Calculated properties

HSE06 on r2SCAN geometries run on reduced-density amorphous InGaZnO4 (ρ = 5.53 g cm⁻³), O atom (of a hydroxyl; neighbours Ga at 1.91 Å (which has 4 O), Zn at 2.01 Å (4 O), In at 2.41 Å (6 O); H at 0.996 Å; 1.0 Å from the defect) at interstitial H (charge +1; as a hydroxyl; nearest metals Zn at 2.4 Å, Ga at 2.5 Å, Ga at 2.5 Å, In at 2.6 Å and In at 3.0 Å) (remark: such values missed their lab check; a learned potential made the glass) finished: ¹⁷O quadrupole coupling C_Q (eQV_zz/h) = -5.18 MHz, asymmetry parameter η of the electric field gradient tensor = 0.73
ωB97M-V//PBE0-D3(BJ) run on gaseous CoI3 (remark: spin-contaminated; a ground state's spin is unsure; the program warned about an electronic state) finished: ground-spin-state multiplicity = 3
r2SCAN+rVV10//rev-vdW-DF2 run on H-transfer step from adsorbed CHNH2 to the Rh(111) surface, CHNH2* → CNH2* + H* (remark: not checked against measurements; the slab's lower magnetic state isn't used) finished: ΔEr (each adsorbed species calculated separately) = -0.52 eV
HISS run on an interstitial O2 molecule in amorphous In-Ga-Zn oxide (In:Ga:Zn = 4:1:1), at a site beside a void where it rests at charge 0 as a triplet O2 molecule, with O bonded to In at 2.49 Å, and O bonded to no metal (remark: a learned potential made the glass; not checked against measurements, and a related check on crystals missed; one site in one model; includes a lasting rearrangement of the glass) finished: correlation energy U = -0.11 eV
ωB97M-V//ωB97X-D3(BJ) run on gas-phase dissociation iPr → CMe2 + H, parent molecule: isopropyl radical (remark: not checked against measurements; a ground state's spin is unsure) finished: bond dissociation energy at 0 K = 4.30 eV
DD-PBE0 on r2SCAN+rVV10 geometries run on rutile-phase TiO2 containing 2 Y in place of Ti and 1 vacant O site per 8 formula units, most stable configuration found, (001)-oriented film, -2% in-plane biaxial strain, Imm2 symmetry (remark: not checked against measurements) finished: theoretical Eg = 4.3 eV
r²SCAN run on In-Ga-Zn oxide (amorphous, 3:2:1 metal atomic ratio), O atom (bonded to 1 In, 1 Ga and 1 Zn; 2.43 Å from the defect) at an O vacancy holding one H (charge +1; as H on metal; the missing O was bonded to 2 In and 1 Zn; nearest metals In at 1.9 Å, Zn at 2.3 Å, In at 2.6 Å, Ga at 2.9 Å and Ga at 3.3 Å) (remark: not checked against measurements; a learned potential made the glass; includes a lasting rearrangement of the glass; without the cell's charged background, about 0.2 eV higher per unit of positive charge; with the core hole its sign may differ) finished: initial-state oxygen 1s core-electron binding energy minus its mean value in the film without defects = -0.23 eV, initial-state chemical shift of the O 1s XPS binding energy from the same atom's defect-free value = 0.50 eV
optB88-vdW//rev-vdW-DF2 run on Al(N(CH3)2)Cl2 adsorbed at the (100) face of RuAl with Al termination (remark: the same calculation in rev-vdW-DF2 missed its lab check) finished: adsorption energy, with more negative values meaning stronger binding = -2.96 eV, formation energy w.r.t. Al(s) + CH4(g) + NH3(g) + HCl(g) + H2(g) = -3.80 eV